Compound  Space group  Method  Result
monoclinic K$_{3}$Fe$_{5}$O$_{10}$  Cm  r2SCAN+U  density ρ 3.82 g/cm³; E$_{compound}$ − E$_{competing}$ phases 56 meV per atom
La2Pt9B6  P6/mmm  PBE  density ρ 13.09 g/cm³; E$_{compound}$ − E$_{competing}$ phases 170 meV per atom; energy of cohesion 6.08 eV/atom; DOS at E$_{F}$ 0.38 per eV per atom
hexagonal ScRuSn  P$\bar{6}$2m  r2SCAN  volume per atom 18.5 Å³ per atom
tetragonal Cs$_{2}$NbOBr$_{5}$  I4mm  r2SCAN  volume per atom 35.0 Å³ per atom
rhombohedral silver beryllium sulfide AgBe3S4  #160  r2SCAN+rVV10  formation energy per atom -0.85 eV/atom
tetragonal LuZnAsO  P4/nmm  HSE06  magnetic moment per atom 0.00 Bohr magnetons per atom
monoclinic AgP$_{4}$Br  P2$_{1}$  r2SCAN  formation energy per atom -0.15 eV/atom
monoclinic Tl$_{3}$GaF$_{6}$  P2$_{1}$/c  HSE06  calculated direct gap E$_{g}$^dir 4.91 eV
hexagonal cesium molybdenum bromide CsMoBr3  #187  r2SCAN+rVV10  calculated direct gap E$_{g}$^dir 0.87 eV
rhombohedral YBO$_{3}$  R$\bar{3}$c  PBE  density ρ 4.05 g/cm³; E$_{compound}$ − E$_{competing}$ phases 22 meV per atom; energy of cohesion 7.06 eV/atom
monoclinic U$_{4}$O$_{11}$  C2/m  r2SCAN+U  volume per atom 14.8 Å³ per atom
orthorhombic YFe$_{4}$As$_{2}$  Pnnm  r2SCAN  formation energy per atom -0.46 eV/atom